Simulation summary

| crystal | case | method | remark | result |
|---|---|---|---|---|
| interstitial Mo in amorphous MgSiO3 | net charge +1, Fermi energy at midgap, cell average over ground-state sites | r2SCAN+rVV10 on r2SCAN geometries | not checked against measurements; a learned potential made the glass; the glass settled further in some cells | solution energy with respect to elemental bulk Mo 2.91 eV; solution energy relative to a free Mo atom -3.08 eV |
| m-hafnium oxide | defect pair of Ca replacing Hf and interstitial Cu, q = +2, S = 1/2, approximately C1 symmetry | r2SCAN on HSE06 geometries | - | summed spin population Σρ(Ca) 0.01 electrons; summed spin population Σρ(Cu) 0.00 electrons; summed spin population Σρ(Hf) -0.04 electrons; summed spin population Σρ(O) 1.03 electrons |